First-principles data

Formula  Case  Theory  Remark  Result
bare W(110)  bis(tert-butylimido)bis(dimethylamido)molybdenum adsorbed on a full inhibitor layer of butanethiol (bound by BuSH → C4H9S* + ½ H2; 6.1 per nm²), 1.48 nm² cell  r2SCAN+rVV10  -  shortest intermolecular H···H contact (molecule to inhibitor) 2.33 Å; h(Mo) of the precursor above the uppermost heavy atom of the unperturbed layer 4.6 Å; adsorbate net charge from Bader analysis 0.01 e
clean Ru(0001)  reaction [C2H5S2]* + Ru(tmm)(CO)3 → [C2H5S2]Ru(tmm)(CO)2* + CO (Ru(tmm)(CO)3 = tricarbonyl(trimethylenemethane)ruthenium) at a full inhibitor layer of 1,2-ethanedithiol (bound by ethanedithiol → C2H5S2* + ½ H2; 3.2 per nm²), 1.57 nm² periodic slab, gas held at 10 Pa  transition-state theory on r2SCAN+rVV10  not checked against measurements; from a constrained structure, not a true saddle; the top may be a constrained point on the way into the layer; with estimated vibrations  base-10 logarithm of the Arrhenius A factor for reaction from the adsorbed precursor state in s⁻¹ at 250 °C 12.1; log k (base 10, k in s⁻¹) for the surface reaction from the adsorbed state at 250 °C -0.9
pristine (100) surface of TiN  reaction [C2H5O]* + MoF6 → F* + [C2H5O]MoF5 at a full inhibitor layer of ethanol (bound by EtOH → C2H5O* + ½ H2; 6.7 per nm²), 1.78 nm² periodic slab model  optB88-vdW//r2SCAN+rVV10  not checked against measurements; from a constrained structure, not a true saddle; the top may be a constrained point on the way into the layer  TS energy relative to separated reactants -0.09 eV
OH-terminated amorphous SiO2 (4.1 OH nm⁻²)  bis(ethylcyclopentadienyl)ruthenium adsorbed on a full inhibitor layer of phenol (bound by phenol + OH* → C6H5O* + H2O; 4.1 per nm²), 1.45 nm² periodic slab, gas held at 10 Pa  transition-state theory on ωB97M-V//r2SCAN+rVV10  not checked against measurements; one patch of a glass that a learned potential made; the slab has a lower form; with estimated vibrations  log10 of the equilibrium fractional coverage by the intact molecule at 250 °C, ignoring reactions -4.8
amorphous Si3N4, surface groups: 4.3 NH2/nm² + 4.3 NH/nm²  tris(acetylacetonato)iridium adsorbed, 2.33 nm² periodic slab, gas held at 10 Pa  transition-state theory on rev-vdW-DF2//r2SCAN+rVV10  not checked against measurements; one patch of a glass that a learned potential made; the slab has a lower form  log10 of the equilibrium fractional coverage by the intact molecule at 250 °C, ignoring reactions -7.7
amorphous HfO2 with 6.7 OH per nm²  reaction [C6H5FN]* + HfCl4 → Cl* + [C6H5FN]HfCl3 at a full inhibitor layer of FC6H4NH2 (bound by FC6H4NH2 + OH* → C6H5NF* + H2O; 3.3 per nm²), less one molecule per cell,, 1.19 nm² cell  rev-vdW-DF2//r2SCAN+rVV10  not checked against measurements; one patch of a glass that a learned potential made  reaction energy from the separated reactants to the separated products -0.05 eV
OH-terminated amorphous Ta2O5 (4.7 OH nm⁻²)  reaction Mo(MeCp)(CO)2(NO) → Mo(MeCp)(CO)(NO)* + CO (Mo(MeCp)(CO)2(NO) = dicarbonyl(methylcyclopentadienyl)(nitrosyl)molybdenum), 1.27 nm² periodic slab model  HSE06-D3(BJ)//r2SCAN+rVV10  r2SCAN+rVV10 missed its lab check on barriers; one patch of a glass that a learned potential made; other bonds change too; the slab has a lower form  activation barrier from the adsorbed state 1.54 eV; TS energy relative to separated reactants 0.02 eV
clean Mo(110)  reaction C3H4F3S* → C3H4F3* + S* at a full inhibitor layer of CF3C2H4SH (bound by CF3C2H4SH → C3H4SF3* + ½ H2; 5.9 per nm²), 1.54 nm² periodic slab model  optB88-vdW//r2SCAN+rVV10  r2SCAN+rVV10 missed its lab check on layers' densities and losses; the products may lie far above their lowest places  reaction energy to the adsorbed products -0.16 eV
clean Co(0001)  reaction CoCp2 → C10H9Co* + H* (by C-H scission; CoCp2 = bis(cyclopentadienyl)cobalt) at a full inhibitor layer of butanethiol (bound by BuSH → C4H9S* + ½ H2; 6.1 per nm²), less one molecule per cell,, 1.47 nm² periodic slab, gas held at 10 Pa  transition-state theory on r2SCAN+rVV10  not checked against measurements; a higher saddle may lie on the way; an unconfirmed saddle; assumes that the H is carried off; with estimated vibrations  log10 of the net turnover frequency in s⁻¹ at 150 °C, neglecting competing reactions -10.6; log10 of the net turnover frequency in s⁻¹ at 250 °C, neglecting competing reactions -8.9; log10 of the net turnover frequency in s⁻¹ at 350 °C, neglecting competing reactions -7.6
Si0.5Ge0.5(100)-(2×1), with one H on each dimer atom  reaction Si-H* + Hf(NEtMe)4 → Si-NEtMe* + HfH(NEtMe)3 (Hf(NEtMe)4 = tetrakis(ethylmethylamido)hafnium), 1.22 nm² cell, gas at 10 Pa  transition-state theory on HSE06-D3(BJ)//r2SCAN+rVV10  r2SCAN+rVV10 missed its lab check on sticking probabilities; a lower path may exist; crowded by its periodic images; one random arrangement of the alloy; with estimated vibrations  log10 of the net turnover frequency in s⁻¹ at 150 °C, neglecting competing reactions -2.8; log10 of the net turnover frequency in s⁻¹ at 250 °C, neglecting competing reactions -2.8; log10 of the net turnover frequency in s⁻¹ at 350 °C, neglecting competing reactions -2.8; log10 of the net turnover frequency in s⁻¹ at 450 °C, neglecting competing reactions -2.7
amorphous MoO3 with 4.1 OH per nm² (a model of molybdenum's native oxide)  reaction O-H* + MoCl5 → O-MoCl4* + HCl at a full inhibitor layer of (dimethylamino)trimethylsilane (bound by SiMe3(NMe2) + H* → SiC3H9* + C2H7N; 2.7 per nm²), less one molecule per cell,, 1.46 nm² cell, gas at 10 Pa  transition-state theory on r2SCAN+rVV10  not checked against measurements; from a constrained structure, not a true saddle; one patch of a glass that a learned potential made; the products lie above the transition state; with estimated vibrations  log10 of the net turnover frequency in s⁻¹ at 250 °C, neglecting competing reactions 2.5; log10 of the net turnover frequency in s⁻¹ at 400 °C, neglecting competing reactions 2.4; log10 of the net turnover frequency in s⁻¹ at 550 °C, neglecting competing reactions 2.1
bare Cu(111)  reaction C8H20NSi* → CH2* + C7H18NSi* at a full inhibitor layer of butyl(dimethylamino)dimethylsilane (bound by SiMe2(nBu)(NMe2) → SiC8H20N* + ½ H2; 1.3 per nm²), 1.48 nm² cell  transition-state theory on optB88-vdW//r2SCAN+rVV10  r2SCAN+rVV10 missed its lab check on layers' densities and losses; an unconfirmed saddle; other bonds change too; the saddle may be that of another motion; with estimated vibrations  Arrhenius parameter Ea for the forward rate constant at 250 °C 1.62 eV; decadic logarithm of the rate constant for the forward step in s⁻¹ at 250 °C -2.1; log10(r_fwd / s⁻¹) per site at 250 °C, reverse reaction neglected -2.1